First-principles data

crystal & theory & remark & result \\
\hline
ZnTe(110) on top of Lu$_2$O$_3$(110) & r2SCAN+rVV10 & - & W$_{sep}$ 0.57 J m⁻²; smallest cross-interface atomic separation 1.96 angstrom; potential step due to the interface dipole 1.57 eV \\
LaRhO$_3$(100) on top of SiGe(110) & r2SCAN+rVV10 & - & W$_{sep}$ 2.80 J m⁻²; smallest cross-interface atomic separation 1.67 angstrom; potential step due to the interface dipole -0.89 eV \\
R-3m Y2C(0001) on P63/mmc Co(0001) & r2SCAN+rVV10 & - & W$_{sep}$ 3.31 J m⁻²; smallest cross-interface atomic separation 2.73 angstrom; contact potential difference (CPD) -1.19 eV \\
Sn(100)/C49-type TiSi$_2$(111) interface & r2SCAN+rVV10 & - & W$_{sep}$ 1.20 J m⁻²; work of adhesion (limited to the metal's work of cohesion) 1.19 J m⁻²; contact angle 0 deg; interface spacing 2.09 angstrom \\
YPtSb(110) on top of In$_2$Si$_2$O$_7$(010) & r2SCAN+rVV10 & - & W$_{sep}$ 2.14 J m⁻²; smallest cross-interface atomic separation 2.11 angstrom; potential step due to the interface dipole -0.34 eV \\
LaPt$_2$(110) on top of P(010) & r2SCAN+rVV10 & this method failed a lab check: work of separation & W$_{sep}$ 1.97 J m⁻² \\
Pnma YScO3(100) on P41212 MgAs4(100) & r2SCAN+rVV10 & - & W$_{sep}$ 0.81 J m⁻²; smallest cross-interface atomic separation 2.06 angstrom; potential step due to the interface dipole -0.38 eV \\
Ti$_2$N(111) on top of SrMg$_2$Sb$_2$(10-11) & r2SCAN+rVV10 & this method failed a lab check: work of separation & W$_{sep}$ 1.45 J m⁻² \\
BaPd(010) on top of Mo$_3$Ga(100) & r2SCAN+rVV10 & - & W$_{sep}$ 1.61 J m⁻²; smallest cross-interface atomic separation 2.72 angstrom; contact potential difference (CPD) -2.03 eV \\
ZrIr$_3$(111) on top of Ba$_3$V$_2$O$_8$(0001) & r2SCAN+rVV10 & this method failed a lab check: work of separation & W$_{sep}$ 1.13 J m⁻² \\
P63/mmc InGaO3(0001) on P42/mnm MgF2(101) & r2SCAN+rVV10 & - & W$_{sep}$ 0.83 J m⁻²; smallest cross-interface atomic separation 1.91 angstrom; potential step due to the interface dipole -0.42 eV \\
Al3Sc(111) on Sr-ended SrVO3(001) (cubic perovskite structure) & r2SCAN+rVV10 & this method failed its lab check & W$_{sep}$ 0.99 J m⁻²; work of adhesion (limited to the metal's work of cohesion) 0.99 J m⁻²; contact angle 110 deg \\
P6/mmm HfB2(10-11) on C2/c Lu2SiO5(20-1) & r2SCAN+rVV10 & this method failed a lab check: work of separation & W$_{sep}$ 1.45 J m⁻² \\
I41/amd YSi2(001) on Fm-3m LiCl(100) & r2SCAN+rVV10 & this method failed a lab check: work of separation & W$_{sep}$ 0.22 J m⁻² \\
Zr$_5$Te$_4$(110) on top of GaAs(110) & r2SCAN+rVV10 & this method failed a lab check: work of separation & W$_{sep}$ 0.65 J m⁻² \\
Fm-3m NaBr(100) on P-3m1 Sm2O2S(01-11) & r2SCAN+rVV10 & - & W$_{sep}$ 0.33 J m⁻²; smallest cross-interface atomic separation 2.34 angstrom; potential step due to the interface dipole -0.14 eV \\